(101) surface of α-cristobalite SiO₂ with 4.9 Q³ silanols/nm², band of the symmetric C-H stretch of CH3 bonded to Si (3 modes per cell) at the reacting site before the step O-SiMe3* + AlCl3 → O-AlCl2* + SiMe3Cl (earlier: SiMe3(NMe2) binds at O-H and loses NMe2 as HNMe2), 1.6 nm² supercell by GGA-PBEsol -> d_avg of the bonds involved in the stretching mode 1.104 Å
RhSi (space group No. 62), vacancy-mediated migration of Hf, Rh sublattice, paired with V_Rh, lattice parameters b < a < c, rich limits at the elemental references or the onset of spontaneous vacancy formation, other compounds not considered by r²SCAN (remark: this method missed its lab check; may not be converged with the cell's size; an upper bound; diffusion in real samples may be far faster) -> activation energy for diffusion including vacancy formation in the rhodium-rich limit 5.52 eV, activation energy for diffusion including vacancy formation in the silicon-rich limit 3.83 eV
gas-phase dissociative electron attachment e⁻ + VH(vinyl)3 → V(vinyl)3 + H⁻ by ωB97M-V//ωB97X-D3(BJ) (remark: not checked against measurements) -> thermochemical threshold at 0 K 1.09 eV
amorphous InGaO_x (In/Ga = 2/1), In atom (bonded to 5 O; 3.21 Å from the defect) at interstitial H (charge -1; as H on metal; nearest metals In at 1.9 Å, In at 1.9 Å, Ga at 2.3 Å, In at 3.2 Å and Ga at 3.3 Å) by r²SCAN (remark: not checked against measurements; a learned potential made the glass; usually not the lowest form at this charge; without the cell's charged background, about 0.2 eV higher per unit of positive charge; with the core hole its sign may differ) -> In 1s XPS binding energy shift (initial-state approximation) referenced to the mean of all In sites in the defect-free film 0.08 eV, In 1s binding energy shift in the initial-state approximation, relative to the same atom without the defect -0.32 eV
a-CaMgSi₂O₆, one Ar atom, at one cell's bottleneck, in a ring of 2 Mg, 4 Si and 6 O atoms, centred 1.27 Å from the nearest atom of the undisturbed glass, closest contact Ar to O 2.69 Å by r²SCAN+rVV10 (remark: not checked against measurements; a learned potential made the glass; bonds of the glass change; the top is approximate, as no saddle converged) -> energy barrier for permeation from the gas phase to the highest saddle point on the most favourable path through the glass 2.20 eV, diffusion activation energy ED (maximum along the most favourable pathway through the glass, measured from the most stable site) 1.91 eV, zero-point energy correction to the permeation barrier 0.03 eV
α-Al₂O₃ (space group No. 167), defect pair of a substitutional C impurity at the Al site and a substitutional Zn impurity at the Al site, charge +2, spin 1, about C1 symmetry, nucleus: Al with 6 O at 1.79 to 2.00 Å, 3.32 Å from the atom with the most spin by HSE (remark: the isotropic part lacks core polarization) -> principal ²⁷Al hyperfine coupling of smallest magnitude -12.8 MHz, principal ²⁷Al hyperfine coupling of second-largest magnitude -14.5 MHz, largest-magnitude principal value of the ²⁷Al hyperfine tensor -15.0 MHz
atomic I adsorbed on Rh(111) precovered with 1.9 (Cp) per nm², 1.57 nm² cell by r²SCAN+rVV10//rev-vdW-DF2 (remark: the same calculation in rev-vdW-DF2 missed its lab check on clean surfaces; the slab's lower magnetic state isn't used; the clean surface's cell may differ in width) -> weakening of adsorption relative to the clean surface (positive if weaker) 0.07 eV
SiCl₂F* → SiClF* + Cl* step on ZrSi₂(021) with Si termination and axes c < a < b by harmonic transition-state theory on rev-vdW-DF2 (remark: this method missed its lab check on barriers; the saddle has no imaginary mode on a rigid slab; the barrier may be too low, as DFT didn't follow the whole path) -> log10(kf/s⁻¹) at 200 °C 8.4, log10(kf/s⁻¹) at 300 °C 9.1, log10(kf/s⁻¹) at 400 °C 9.5, common logarithm of the rate constant of the back reaction in s⁻¹ per site, at 300 °C and unit coverages 3.4
B3 AlAs, As monovacancy, overall spin moment 0 μB when the defect charge is +1, 1 μB when it is 0 by DD-r²SCAN (remark: one charge is never the lowest (negative U); the carrier changes its orbital on the way; such barriers missed their lab check, and real ones can be far lower) -> non-radiative electron-capture barrier by Marcus theory, starting from charge state +1 0.05 eV, Marcus barrier for valence-band hole capture by the 0 charge state 0.41 eV
aqueous conversion of [Sn(C2H6O7P2)(OH)(H2O)]⁻ (distorted seesaw, singlet, ligand bound by 2 phosphoryl O, protonated at alcohol O and phosphoryl O ×2) to [Sn(C2H5O7P2)(H2O)2]⁻ (seesaw, singlet, ligand bound by 2 phosphoryl O, protonated at alcohol O and phosphoryl O), balanced by liquid water; ligand, in any protonation state: 1-hydroxyethane-1,1-diphosphonate by r²SCAN-D4/SMD//B3LYP-D4 with no outer waters (remark: not checked against measurements) -> standard free energy change ΔG° at 25 °C 8.1 kJ mol⁻¹
originally adsorbate-free Ge(100) with buckled dimer rows in p(2×2) order, with 4.7 I nm⁻² added by adsorption, removal of one surface atom as GeI(g), surface unit cell of 1.28 nm² by RPBE//r²SCAN+rVV10 (remark: not checked against measurements; an upper bound) -> energy required for removal at the least strongly held site found, any ligands being taken from the surface 2.91 eV
the aqueous cleavage of the Si-O bond of Si(OH)2F-OSiH3 (a cluster model of SiO2) by HF, 4 further explicit waters, etchant at 1 mol/L, associative path by LC-ωPBE-D3(BJ)/SMD//B3LYP-D4 (remark: this method missed its lab check) -> Gibbs free energy of the reactant complex relative to the separated reactants at 25 °C 26.0 kJ mol⁻¹, first transition-state free energy referenced to the reactants at infinite separation (silicon–fluorine bond formation, 25 °C) 42.4 kJ mol⁻¹, relative free energy ΔG of the adduct IM1 at 25 °C (separated reactants taken as zero) 19.5 kJ mol⁻¹, free energy of the hydrogen-transfer transition state TS2 with respect to the isolated reactants at 25 °C 41.8 kJ mol⁻¹, Gibbs free energy of the second intermediate (adduct) relative to the separated reactants at 25 °C 40.5 kJ mol⁻¹, relative Gibbs energy of the post-reaction complex (25 °C, separated reactants as zero) 22.3 kJ mol⁻¹